Relaxed structures from a DFT study of the reaction O-Sn(OMe)3* + H2O → O-Sn(OH)(OMe)2* + MeOH (co-reactant's ligand exchange; following O-H* + Sn(OMe)4 → O-Sn(OMe)3* + MeOH; the grafted Sn is bonded to one O and one OH of the surface) on α-cristobalite SiO2(101) with 4.9 single silanols per nm²

They can include metastable forms, forms that only their symmetry keeps from distorting, and reference structures, such as a clean host or a free molecule. Many lattices were held, and may come from another functional. Learned potentials proposed many of the starting structures, and made any amorphous part.

A slab (3 C, 24 H, 67 O, 32 Si and 1 Sn atoms), relaxed in r2SCAN+rVV10 with the first 40 atoms held:
127
Lattice="12.8567 0 0 -2.0524 12.6918 0 0 0 25" pbc="T T F"
H 7.08 2.814 6
H 3.353 5.987 6
H -0.375 9.16 6
H 8.755 12.333 6
H 1.73 0.184 6.474
H 10.859 3.357 6.474
H 7.132 6.53 6.474
H 3.405 9.703 6.474
O 5.86 1.102 7.332
O 2.133 4.275 7.332
O 11.262 7.448 7.332
O 7.535 10.621 7.332
Si 6.589 2.542 7.355
Si 2.862 5.715 7.355
Si -0.866 8.888 7.355
Si 8.264 12.061 7.355
Si 2.254 0.295 7.843
O 9.267 0.518 7.774
Si 11.383 3.467 7.843
O 5.539 3.691 7.774
Si 7.656 6.64 7.843
O 1.812 6.864 7.774
Si 3.929 9.813 7.843
O 10.941 10.037 7.774
O 0 2.816 7.898
O 9.129 5.989 7.898
O 5.402 9.162 7.898
O 1.675 12.335 7.898
Si 5.232 0.017 8.345
O 2.383 1.84 8.29
Si 1.505 3.19 8.345
O 11.512 5.013 8.29
Si 10.634 6.363 8.345
O 7.785 8.186 8.29
Si 6.907 9.536 8.345
O 4.058 11.358 8.29
O 7.806 2.577 8.414
O 4.078 5.75 8.414
O 0.351 8.923 8.414
O 9.481 12.096 8.414
Si 1.648 8.065 8.849
Si 10.78 11.238 8.848
Si 9.109 1.72 8.85
O 10.408 2.677 8.867
Si 5.377 4.893 8.855
O 6.682 5.847 8.866
O 2.954 9.018 8.867
O -0.773 12.193 8.866
O 5.248 0.664 9.826
O 1.542 3.839 9.818
O 10.64 6.999 9.829
O 6.936 10.157 9.836
O 1.424 7.483 10.339
O 10.571 10.656 10.338
O 8.945 1.132 10.35
O 5.182 4.322 10.354
O 0.113 2.147 11.218
O 1.804 11.642 11.221
Si 4.588 0.392 11.272
Si 0.884 3.572 11.261
O 9.223 5.339 11.284
Si 10.006 6.758 11.292
O 5.513 8.47 11.271
Si 6.311 9.874 11.292
O -0.146 4.766 11.603
O 5.278 11.079 11.648
O 3.574 1.578 11.666
O 8.994 7.964 11.656
Si 9.459 1.353 11.872
Si 5.681 4.504 11.886
Si 1.946 7.656 11.859
Si -1.743 10.853 11.85
O 3.416 7.012 12.021
O -0.278 10.197 12.01
O 10.923 0.735 12.134
O 7.152 3.869 12.086
O -1.594 12.417 12.225
O 9.546 2.912 12.256
O 5.802 6.061 12.301
O 2.101 9.215 12.266
Si 1.252 10.595 12.341
O 5.786 0.406 12.376
Si 12.481 1.1 12.362
O 2.044 3.591 12.384
Si 8.683 4.276 12.386
O 11.19 6.768 12.392
Si 4.937 7.422 12.38
O 7.464 9.921 12.421
Si 5.075 12.279 12.694
O 8.403 0.553 12.822
Si 3.353 2.733 12.796
O 4.65 3.703 12.84
Si -0.361 5.889 12.755
O 0.92 6.878 12.838
Si 8.817 9.101 12.806
O 10.076 10.11 12.836
O -0.132 1.774 13.826
O 1.424 11.277 13.781
O 8.804 4.896 13.88
O 5.141 8.051 13.855
H 0.782 1.745 14.153
O 2.993 2.106 14.238
H 9.691 5.089 14.209
O -0.689 5.171 14.176
O 4.747 11.606 14.19
H -0.368 4.27 14.301
O 8.694 8.476 14.29
H 4.49 8.64 14.294
H 5.25 10.815 14.439
H 7.966 7.868 14.452
H 6.455 1.734 14.593
H 3.668 1.546 14.702
Sn 2.672 11.376 15.283
O 4.88 0.657 15.448
O 3.662 9.651 15.46
C 6.063 1.445 15.575
H 2.129 8.275 15.867
H 6.848 0.928 16.132
H 5.791 2.355 16.118
H -0.21 12.073 16.182
H 3.788 7.798 16.311
C 3.077 8.627 16.288
O 1.518 11.088 16.847
C 0.453 12.011 17.055
H 2.873 0.324 17.29
H 2.901 8.99 17.301
H -0.133 11.646 17.903

A slab (3 C, 24 H, 67 O, 32 Si and 1 Sn atoms), relaxed in r2SCAN+rVV10 with the first 40 atoms held:
127
Lattice="12.8567 0 0 -2.0524 12.6918 0 0 0 25" pbc="T T F"
H 7.08 2.814 6
H 3.353 5.987 6
H -0.375 9.16 6
H 8.755 12.333 6
H 1.73 0.184 6.474
H 10.859 3.357 6.474
H 7.132 6.53 6.474
H 3.405 9.703 6.474
O 5.86 1.102 7.332
O 2.133 4.275 7.332
O 11.262 7.448 7.332
O 7.535 10.621 7.332
Si 6.589 2.542 7.355
Si 2.862 5.715 7.355
Si -0.866 8.888 7.355
Si 8.264 12.061 7.355
Si 2.254 0.295 7.843
O 9.267 0.518 7.774
Si 11.383 3.467 7.843
O 5.539 3.691 7.774
Si 7.656 6.64 7.843
O 1.812 6.864 7.774
Si 3.929 9.813 7.843
O 10.941 10.037 7.774
O 0 2.816 7.898
O 9.129 5.989 7.898
O 5.402 9.162 7.898
O 1.675 12.335 7.898
Si 5.232 0.017 8.345
O 2.383 1.84 8.29
Si 1.505 3.19 8.345
O 11.512 5.013 8.29
Si 10.634 6.363 8.345
O 7.785 8.186 8.29
Si 6.907 9.536 8.345
O 4.058 11.358 8.29
O 7.806 2.577 8.414
O 4.078 5.75 8.414
O 0.351 8.923 8.414
O 9.481 12.096 8.414
Si 9.108 1.72 8.853
O 10.408 2.678 8.867
Si 5.379 4.892 8.853
O 6.68 5.849 8.865
Si 1.651 8.064 8.853
O 2.954 9.021 8.866
Si 10.781 11.237 8.853
O -0.774 12.194 8.866
O 5.22 0.674 9.819
O 1.524 3.84 9.818
O 10.659 7.006 9.823
O 6.916 10.18 9.827
O 5.198 4.307 10.349
O 1.459 7.479 10.346
O 10.58 10.657 10.347
O 8.938 1.143 10.356
O 0.091 2.164 11.243
O 9.194 5.347 11.234
Si 4.556 0.442 11.271
Si 0.856 3.594 11.26
Si 9.983 6.763 11.262
O 5.47 8.518 11.253
Si 6.262 9.928 11.276
O 1.755 11.699 11.26
O 3.548 1.643 11.644
O -0.179 4.794 11.583
O 8.965 7.971 11.591
O 5.242 11.133 11.636
Si 9.426 1.365 11.887
Si 5.672 4.526 11.883
Si 1.937 7.691 11.88
Si 11.084 10.855 11.876
O 7.143 3.911 12.145
O 3.407 7.069 12.122
O -0.303 10.231 12.087
O 10.892 0.759 12.161
O 5.799 6.095 12.24
O 9.527 2.931 12.262
O 2.068 9.255 12.251
O -1.651 12.421 12.254
O 5.768 0.491 12.352
Si 12.45 1.119 12.387
O 2.014 3.645 12.383
Si 8.687 4.306 12.376
O 11.138 6.781 12.395
Si 4.949 7.46 12.376
O 7.429 9.96 12.396
Si 1.237 10.638 12.386
Si -0.394 5.914 12.737
Si 8.751 9.091 12.746
Si 5.02 12.315 12.709
O 8.365 0.578 12.833
Si 3.325 2.784 12.788
O 4.623 3.756 12.841
O 0.88 6.907 12.828
O 10.029 10.078 12.832
O -0.149 1.79 13.849
O 8.918 4.987 13.84
O 5.148 8.119 13.849
O 1.455 11.294 13.827
H 0.768 1.764 14.167
O 2.959 2.154 14.225
H 9.83 4.954 14.167
O -0.746 5.189 14.154
H 6.053 8.131 14.192
O 8.403 8.368 14.164
O 4.628 11.67 14.176
H -0.33 4.336 14.332
H 8.773 7.491 14.317
H 4.958 10.806 14.484
H 6.393 1.817 14.595
H 3.649 1.649 14.734
Sn 2.567 11.542 15.425
O 4.814 0.818 15.532
C 6.038 1.553 15.597
H -0.502 11.924 15.747
H 2.928 8.267 15.868
O 3.832 10.143 15.982
H 6.822 0.997 16.116
H 5.836 2.475 16.149
C 3.332 8.96 16.613
C 0.008 12.068 16.709
H 2.265 0.447 16.841
O 1.193 11.288 16.806
H 4.179 8.481 17.11
H 2.563 9.19 17.354
H -0.668 11.746 17.506

A slab (3 C, 24 H, 67 O, 32 Si and 1 Sn atoms), relaxed in r2SCAN+rVV10 with the first 40 atoms held:
127
Lattice="12.8567 0 0 -2.0524 12.6918 0 0 0 25" pbc="T T F"
H 7.08 2.814 6
H 3.353 5.987 6
H -0.375 9.16 6
H 8.755 12.333 6
H 1.73 0.184 6.474
H 10.859 3.357 6.474
H 7.132 6.53 6.474
H 3.405 9.703 6.474
O 5.86 1.102 7.332
O 2.133 4.275 7.332
O 11.262 7.448 7.332
O 7.535 10.621 7.332
Si 6.589 2.542 7.355
Si 2.862 5.715 7.355
Si -0.866 8.888 7.355
Si 8.264 12.061 7.355
Si 2.254 0.295 7.843
O 9.267 0.518 7.774
Si 11.383 3.467 7.843
O 5.539 3.691 7.774
Si 7.656 6.64 7.843
O 1.812 6.864 7.774
Si 3.929 9.813 7.843
O 10.941 10.037 7.774
O 0 2.816 7.898
O 9.129 5.989 7.898
O 5.402 9.162 7.898
O 1.675 12.335 7.898
Si 5.232 0.017 8.345
O 2.383 1.84 8.29
Si 1.505 3.19 8.345
O 11.512 5.013 8.29
Si 10.634 6.363 8.345
O 7.785 8.186 8.29
Si 6.907 9.536 8.345
O 4.058 11.358 8.29
O 7.806 2.577 8.414
O 4.078 5.75 8.414
O 0.351 8.923 8.414
O 9.481 12.096 8.414
Si 9.108 1.72 8.853
O 10.408 2.678 8.867
Si 5.379 4.891 8.853
O 6.68 5.849 8.865
Si 1.651 8.064 8.853
O 2.954 9.021 8.865
Si 10.781 11.237 8.853
O -0.774 12.194 8.866
O 5.217 0.675 9.819
O 1.522 3.844 9.816
O 10.658 7.006 9.823
O 6.912 10.181 9.827
O 5.198 4.304 10.347
O 1.463 7.478 10.347
O 10.586 10.656 10.348
O 8.938 1.143 10.357
O 0.085 2.173 11.242
O 9.185 5.355 11.236
Si 4.552 0.45 11.271
Si 0.85 3.602 11.257
Si 9.979 6.768 11.262
O 5.464 8.527 11.26
Si 6.258 9.936 11.277
O 1.751 11.708 11.271
O 3.543 1.652 11.641
O -0.184 4.803 11.578
O 8.965 7.982 11.588
O 5.24 11.145 11.635
Si 9.425 1.37 11.887
Si 5.669 4.528 11.882
Si 1.937 7.694 11.882
Si 11.086 10.861 11.877
O 7.139 3.912 12.149
O 3.407 7.072 12.133
O -0.303 10.239 12.102
O 10.89 0.764 12.166
O 5.799 6.098 12.231
O 2.069 9.258 12.246
O -1.651 12.429 12.248
O 5.765 0.504 12.35
O 9.525 2.937 12.256
Si 12.449 1.125 12.386
O 2.009 3.657 12.379
Si 8.683 4.309 12.376
O 11.133 6.786 12.397
Si 4.95 7.463 12.381
O 7.427 9.969 12.395
Si 1.24 10.641 12.395
Si -0.398 5.92 12.735
Si 8.749 9.1 12.743
Si 5.014 12.325 12.708
O 8.362 0.585 12.835
Si 3.318 2.792 12.785
O 4.617 3.762 12.841
O 0.876 6.912 12.827
O 10.027 10.087 12.832
O -0.146 1.794 13.848
O 8.917 4.986 13.842
O 1.467 11.287 13.839
O 5.163 8.109 13.858
H 0.775 1.777 14.158
O 2.94 2.16 14.218
H 9.83 4.956 14.164
O -0.748 5.191 14.151
H 6.076 8.134 14.181
O 8.398 8.376 14.159
O 4.611 11.683 14.173
H -0.325 4.344 14.333
H 8.777 7.503 14.319
H 4.985 10.851 14.515
H 6.346 1.819 14.59
H 3.621 1.646 14.732
Sn 2.568 11.545 15.443
O 4.774 0.826 15.545
C 5.985 1.581 15.596
H -0.517 11.791 15.727
O 3.874 10.192 16.017
H 6.773 1.054 16.141
H 5.764 2.517 16.116
H 4.115 8.278 16.667
C -0.03 11.962 16.696
H 2.168 0.35 16.831
H 2.447 8.874 16.828
O 1.194 11.245 16.814
C 3.501 9.147 16.918
H -0.699 11.604 17.484
H 3.695 9.447 17.952

A slab (3 C, 24 H, 67 O, 32 Si and 1 Sn atoms), relaxed in r2SCAN+rVV10 with the first 40 atoms held:
127
Lattice="12.8567 0 0 -2.0524 12.6918 0 0 0 25" pbc="T T F"
H 7.08 2.814 6
H 3.353 5.987 6
H -0.375 9.16 6
H 8.755 12.333 6
H 1.73 0.184 6.474
H 10.859 3.357 6.474
H 7.132 6.53 6.474
H 3.405 9.703 6.474
O 5.86 1.102 7.332
O 2.133 4.275 7.332
O 11.262 7.448 7.332
O 7.535 10.621 7.332
Si 6.589 2.542 7.355
Si 2.862 5.715 7.355
Si -0.866 8.888 7.355
Si 8.264 12.061 7.355
Si 2.254 0.294 7.843
O 9.266 0.518 7.774
Si 11.383 3.467 7.843
O 5.539 3.691 7.774
Si 7.656 6.64 7.843
O 1.812 6.864 7.774
Si 3.929 9.813 7.843
O 10.942 10.037 7.774
O 0 2.816 7.898
O 9.129 5.989 7.898
O 5.402 9.162 7.898
O 1.675 12.335 7.898
Si 5.232 0.017 8.345
O 2.383 1.84 8.29
Si 1.505 3.19 8.345
O 11.512 5.013 8.29
Si 10.634 6.363 8.345
O 7.785 8.186 8.29
Si 6.907 9.536 8.345
O 4.058 11.358 8.29
O 7.806 2.577 8.414
O 4.078 5.75 8.414
O 0.351 8.923 8.414
O 9.48 12.096 8.414
Si 1.648 8.065 8.849
Si 10.78 11.238 8.849
Si 9.109 1.72 8.851
O 10.408 2.677 8.866
Si 5.377 4.892 8.855
O 6.681 5.848 8.866
O 2.954 9.018 8.868
O -0.773 12.193 8.866
O 5.247 0.664 9.826
O 1.543 3.843 9.816
O 10.641 7 9.829
O 6.934 10.157 9.836
O 1.424 7.478 10.336
O 10.573 10.658 10.339
O 8.947 1.133 10.351
O 5.182 4.318 10.353
O 0.119 2.15 11.218
O 1.802 11.649 11.233
Si 4.588 0.398 11.274
Si 0.884 3.578 11.259
O 9.219 5.345 11.283
Si 10.004 6.763 11.291
O 5.506 8.477 11.274
Si 6.309 9.879 11.293
O -0.149 4.77 11.599
O 5.281 11.087 11.65
O 3.575 1.585 11.665
O 8.994 7.969 11.654
Si 9.462 1.359 11.872
Si 5.681 4.504 11.885
Si 1.947 7.654 11.856
Si -1.743 10.855 11.853
O 3.416 7.01 12.02
O -0.279 10.198 12.014
O 10.926 0.741 12.135
O 7.152 3.869 12.088
O -1.593 12.42 12.226
O 9.55 2.919 12.253
O 5.805 6.063 12.292
O 2.103 9.215 12.255
Si 1.253 10.592 12.345
O 5.789 0.416 12.375
Si 12.485 1.104 12.363
O 2.046 3.604 12.379
Si 8.683 4.28 12.386
O 11.188 6.771 12.391
Si 4.938 7.422 12.379
O 7.462 9.925 12.422
Si 5.077 12.289 12.694
O 8.406 0.561 12.823
Si 3.35 2.74 12.794
O 4.649 3.708 12.843
Si -0.364 5.891 12.752
O 0.918 6.879 12.836
Si 8.815 9.104 12.806
O 10.074 10.113 12.838
O -0.125 1.779 13.826
O 1.427 11.255 13.794
O 8.804 4.9 13.879
O 5.146 8.039 13.857
H 0.79 1.755 14.148
O 2.981 2.111 14.233
H 9.692 5.091 14.209
O -0.693 5.172 14.173
O 4.747 11.622 14.192
H -0.369 4.272 14.299
O 8.692 8.476 14.289
H 4.505 8.642 14.295
H 7.966 7.864 14.447
H 5.25 10.835 14.451
H 6.468 1.691 14.634
H 3.646 1.535 14.692
Sn 2.683 11.361 15.287
O 4.845 0.646 15.439
O 3.71 9.655 15.461
C 6.012 1.449 15.6
H 5.701 2.384 16.076
H 2.202 8.343 16.106
H 6.76 0.967 16.235
H -0.193 11.989 16.246
H 3.89 7.802 16.298
C 3.214 8.658 16.374
O 1.569 11.037 16.871
C 0.485 11.931 17.107
H 2.885 0.249 17.35
H 3.208 9.031 17.398
H -0.078 11.54 17.959

A slab (3 C, 26 H, 68 O, 32 Si and 1 Sn atoms), relaxed in r2SCAN+rVV10 with the first 40 atoms held:
130
Lattice="12.8567 0 0 -2.0524 12.6918 0 0 0 25" pbc="T T F"
H 7.08 2.814 6
H 3.353 5.987 6
H -0.375 9.16 6
H 8.755 12.333 6
H 1.73 0.184 6.474
H 10.859 3.357 6.474
H 7.132 6.53 6.474
H 3.405 9.703 6.474
O 5.86 1.102 7.332
O 2.133 4.275 7.332
O 11.262 7.448 7.332
O 7.535 10.621 7.332
Si 6.589 2.542 7.355
Si 2.862 5.715 7.355
Si -0.866 8.888 7.355
Si 8.264 12.061 7.355
Si 2.254 0.294 7.843
O 9.266 0.518 7.774
Si 11.383 3.467 7.843
O 5.539 3.691 7.774
Si 7.656 6.64 7.843
O 1.812 6.864 7.774
Si 3.929 9.813 7.843
O 10.942 10.037 7.774
O 0 2.816 7.898
O 9.129 5.989 7.898
O 5.402 9.162 7.898
O 1.675 12.335 7.898
Si 5.232 0.017 8.345
O 2.383 1.84 8.29
Si 1.505 3.19 8.345
O 11.512 5.013 8.29
Si 10.634 6.363 8.345
O 7.785 8.186 8.29
Si 6.907 9.536 8.345
O 4.058 11.358 8.29
O 7.806 2.577 8.414
O 4.078 5.75 8.414
O 0.351 8.923 8.414
O 9.48 12.096 8.414
Si 1.648 8.065 8.849
Si 10.78 11.238 8.85
Si 9.109 1.72 8.852
O 10.408 2.677 8.867
Si 5.377 4.893 8.857
O 6.682 5.846 8.865
O 2.954 9.019 8.867
O -0.774 12.194 8.865
O 5.239 0.652 9.832
O 1.54 3.844 9.815
O 10.634 6.997 9.831
O 6.951 10.166 9.83
O 1.429 7.476 10.336
O 10.575 10.657 10.34
O 8.94 1.134 10.353
O 5.18 4.336 10.362
O 0.097 2.162 11.214
O 5.505 8.47 11.224
Si 4.577 0.405 11.282
Si 0.871 3.586 11.254
O 9.203 5.345 11.286
Si 9.989 6.763 11.291
Si 6.3 9.877 11.27
O 1.762 11.673 11.266
O -0.162 4.781 11.586
O 8.982 7.974 11.65
O 5.266 11.085 11.606
O 3.589 1.617 11.659
Si 9.44 1.354 11.88
Si 5.663 4.531 11.899
Si 1.934 7.671 11.86
Si 11.097 10.866 11.859
O 10.91 0.753 12.146
O 7.129 3.89 12.114
O 3.405 7.037 12.054
O -0.303 10.207 12.054
O 2.076 9.232 12.248
O -1.612 12.433 12.22
O 9.514 2.914 12.265
O 5.79 6.089 12.309
O 5.782 0.402 12.381
Si 12.469 1.118 12.363
O 2.026 3.613 12.38
Si 8.666 4.286 12.396
O 11.169 6.771 12.396
Si 4.933 7.459 12.369
O 7.435 9.92 12.418
Si 1.229 10.609 12.383
Si -0.376 5.895 12.745
Si 5.064 12.261 12.68
O 8.39 0.537 12.824
Si 3.337 2.758 12.796
O 0.9 6.89 12.832
Si 8.795 9.11 12.8
O 10.041 10.134 12.836
O 4.623 3.744 12.855
O -0.131 1.796 13.823
O 5.154 8.169 13.805
O 1.41 11.242 13.841
O 8.807 4.913 13.886
H 0.788 1.768 14.138
O 2.966 2.111 14.226
H 9.702 5.092 14.205
O -0.692 5.166 14.165
H 5.218 10.649 14.238
O 4.762 11.502 14.152
H -0.379 4.26 14.275
O 8.678 8.48 14.284
H 4.422 8.621 14.304
H 7.979 7.833 14.429
H 6.326 1.889 14.53
H 3.637 1.514 14.658
H 1.47 8.628 15.044
O 4.856 0.641 15.309
H 2.791 7.468 15.277
O 3.4 9.433 15.267
Sn 2.739 11.348 15.302
C 6.012 1.456 15.487
C 2.405 8.446 15.583
H 6.846 0.896 15.917
H -0.348 11.185 16.087
H 5.756 2.274 16.167
H 2.194 8.432 16.656
H 2.285 0.028 16.775
O 1.575 11.12 16.907
C 0.247 11.629 16.893
O 4.144 11.386 17.149
H 4.502 10.487 17.175
H 3.34 11.36 17.711
H -0.223 11.379 17.848

A slab (3 C, 26 H, 68 O, 32 Si and 1 Sn atoms), relaxed in r2SCAN+rVV10 with the first 40 atoms held:
130
Lattice="12.8567 0 0 -2.0524 12.6918 0 0 0 25" pbc="T T F"
H 7.08 2.814 6
H 3.353 5.987 6
H -0.375 9.16 6
H 8.755 12.333 6
H 1.73 0.184 6.474
H 10.859 3.357 6.474
H 7.132 6.53 6.474
H 3.405 9.703 6.474
O 5.86 1.102 7.332
O 2.133 4.275 7.332
O 11.262 7.448 7.332
O 7.535 10.621 7.332
Si 6.589 2.542 7.355
Si 2.862 5.715 7.355
Si -0.866 8.888 7.355
Si 8.264 12.061 7.355
Si 2.254 0.294 7.843
O 9.266 0.518 7.774
Si 11.383 3.467 7.843
O 5.539 3.691 7.774
Si 7.656 6.64 7.843
O 1.812 6.864 7.774
Si 3.929 9.813 7.843
O 10.942 10.037 7.774
O 0 2.816 7.898
O 9.129 5.989 7.898
O 5.402 9.162 7.898
O 1.675 12.335 7.898
Si 5.232 0.017 8.345
O 2.383 1.84 8.29
Si 1.505 3.19 8.345
O 11.512 5.013 8.29
Si 10.634 6.363 8.345
O 7.785 8.186 8.29
Si 6.907 9.536 8.345
O 4.058 11.358 8.29
O 7.806 2.577 8.414
O 4.078 5.75 8.414
O 0.351 8.923 8.414
O 9.48 12.096 8.414
Si 1.648 8.064 8.848
Si 10.781 11.238 8.85
Si 9.109 1.72 8.853
O 10.408 2.677 8.867
Si 5.377 4.894 8.859
O 6.683 5.845 8.865
O 2.953 9.019 8.867
O -0.774 12.195 8.865
O 5.241 0.652 9.832
O 1.532 3.851 9.811
O 10.633 6.997 9.831
O 6.954 10.167 9.829
O 1.422 7.465 10.328
O 10.586 10.66 10.344
O 8.947 1.135 10.356
O 5.178 4.343 10.366
O 0.094 2.17 11.216
Si 0.861 3.598 11.248
O 5.507 8.472 11.222
Si 4.575 0.414 11.283
O 9.194 5.355 11.292
Si 9.984 6.771 11.29
Si 6.296 9.881 11.268
O 1.751 11.687 11.271
O 3.591 1.634 11.648
O -0.178 4.787 11.582
O 8.984 7.989 11.642
O 5.264 11.092 11.596
Si 1.932 7.671 11.849
Si 9.437 1.361 11.885
Si 5.655 4.542 11.905
Si -1.757 10.873 11.865
O 3.401 7.034 12.039
O 7.12 3.899 12.121
O -0.301 10.222 12.089
O 10.909 0.768 12.168
O 2.075 9.234 12.216
O -1.616 12.442 12.228
O 9.504 2.922 12.266
O 5.784 6.1 12.317
O 5.779 0.404 12.384
Si 12.47 1.13 12.368
O 2.018 3.633 12.37
Si 8.656 4.295 12.401
O 11.162 6.781 12.399
Si 4.923 7.469 12.371
O 7.431 9.929 12.418
Si 1.242 10.614 12.39
Si -0.382 5.904 12.741
Si 5.061 12.263 12.675
O 8.387 0.539 12.823
Si 3.326 2.772 12.785
O 0.896 6.895 12.824
Si 8.791 9.119 12.796
O 10.038 10.145 12.841
O 4.61 3.758 12.859
O -0.107 1.803 13.829
O 5.118 8.198 13.798
O 1.452 11.234 13.849
O 8.802 4.92 13.89
H 0.832 1.833 14.089
O 4.764 11.495 14.145
O 2.928 2.11 14.201
H 9.695 5.114 14.204
O -0.691 5.178 14.164
H -0.382 4.27 14.272
O 8.676 8.485 14.278
H 4.35 8.6 14.301
H 5.271 10.673 14.263
H 7.958 7.862 14.434
H 3.601 1.478 14.61
H 6.478 1.68 14.795
H 1.297 8.619 15.048
H 2.581 7.415 15.243
O 3.258 9.353 15.17
O 4.734 0.631 15.257
Sn 2.803 11.326 15.311
H -0.564 11.644 15.315
C 2.251 8.413 15.546
C 5.82 1.47 15.647
H 5.406 2.42 15.996
H 2.054 0.38 16.221
C -0.226 12.006 16.282
H 6.401 1.016 16.454
H 2.092 8.416 16.631
O 0.976 11.253 16.598
H -0.977 11.807 17.047
O 3.616 11.411 17.136
H 4.061 10.579 17.331
H 1.358 11.54 17.442

A slab (3 C, 26 H, 68 O, 32 Si and 1 Sn atoms), relaxed in r2SCAN+rVV10 with the first 40 atoms held:
130
Lattice="12.8567 0 0 -2.0524 12.6918 0 0 0 25" pbc="T T F"
H 7.08 2.814 6
H 3.353 5.987 6
H -0.375 9.16 6
H 8.755 12.333 6
H 1.73 0.184 6.474
H 10.859 3.357 6.474
H 7.132 6.53 6.474
H 3.405 9.703 6.474
O 5.86 1.102 7.332
O 2.133 4.275 7.332
O 11.262 7.448 7.332
O 7.535 10.621 7.332
Si 6.589 2.542 7.355
Si 2.862 5.715 7.355
Si -0.866 8.888 7.355
Si 8.264 12.061 7.355
Si 2.254 0.294 7.843
O 9.266 0.518 7.774
Si 11.383 3.467 7.843
O 5.539 3.691 7.774
Si 7.656 6.64 7.843
O 1.812 6.864 7.774
Si 3.929 9.813 7.843
O 10.942 10.037 7.774
O 0 2.816 7.898
O 9.129 5.989 7.898
O 5.402 9.162 7.898
O 1.675 12.335 7.898
Si 5.232 0.017 8.345
O 2.383 1.84 8.29
Si 1.505 3.19 8.345
O 11.512 5.013 8.29
Si 10.634 6.363 8.345
O 7.785 8.186 8.29
Si 6.907 9.536 8.345
O 4.058 11.358 8.29
O 7.806 2.577 8.414
O 4.078 5.75 8.414
O 0.351 8.923 8.414
O 9.48 12.096 8.414
Si 1.647 8.065 8.849
Si 9.109 1.721 8.853
O 10.409 2.678 8.866
Si 5.377 4.891 8.855
O 6.68 5.848 8.865
O 2.955 9.016 8.869
Si 10.782 11.238 8.851
O -0.773 12.194 8.866
O 5.239 0.642 9.837
O 1.544 3.859 9.805
O 10.646 7.013 9.825
O 6.924 10.17 9.83
O 5.194 4.299 10.348
O 1.403 7.482 10.333
O 10.592 10.657 10.346
O 8.952 1.148 10.36
O 0.158 2.136 11.204
Si 0.896 3.578 11.247
O 9.235 5.325 11.239
Si 4.611 0.395 11.303
Si 10.017 6.743 11.282
O 5.517 8.492 11.28
Si 6.303 9.901 11.292
O 1.815 11.65 11.314
O -0.162 4.748 11.591
O 3.602 1.594 11.679
O 8.991 7.927 11.683
O 5.286 11.103 11.671
Si 1.951 7.64 11.846
Si 9.478 1.364 11.879
Si 5.691 4.502 11.879
Si -1.727 10.853 11.864
O 3.423 6.993 11.955
O 10.949 0.758 12.124
O 7.167 3.879 12.099
O -0.269 10.197 12.056
O -1.587 12.415 12.244
O 9.564 2.923 12.278
O 5.823 6.065 12.252
O 2.1 9.193 12.272
O 5.823 0.419 12.388
Si 12.507 1.111 12.361
O 2.066 3.636 12.353
Si 8.701 4.287 12.37
O 11.195 6.756 12.389
Si 4.936 7.41 12.354
O 7.493 9.962 12.385
Si 1.264 10.577 12.41
Si -0.356 5.87 12.745
Si 5.104 12.291 12.743
O 8.442 0.561 12.839
Si 3.355 2.759 12.792
O 4.66 3.721 12.849
O 0.932 6.847 12.829
Si 8.811 9.106 12.776
O 10.081 10.095 12.836
O -0.1 1.808 13.812
O 8.871 4.977 13.838
O 5.086 7.98 13.849
O 1.431 11.187 13.886
H 0.82 1.791 14.131
O 2.943 2.146 14.225
H 9.775 4.999 14.185
O -0.701 5.15 14.164
H 4.433 8.629 14.227
O 4.831 11.635 14.243
H -0.358 4.257 14.297
H 8.406 7.557 14.344
O 8.545 8.509 14.273
H 3.618 1.54 14.647
H 5.559 11 14.675
H 6.656 1.697 14.861
H 7.053 9.574 15.022
O 4.85 0.7 15.186
H 1.706 8.497 15.244
Sn 2.866 11.394 15.218
O 3.553 9.497 15.269
O 6.363 10.098 15.476
C 5.918 1.517 15.651
H 3.126 7.543 15.719
H 5.677 9.455 15.713
C 2.645 8.52 15.81
H 5.498 2.48 15.956
H 6.43 1.075 16.514
H 2.431 8.731 16.86
O 2.294 11.228 17.094
H 0.774 12.678 17.185
C 1.633 12.301 17.752
H 4.36 0.45 17.95
H 1.272 11.914 18.71
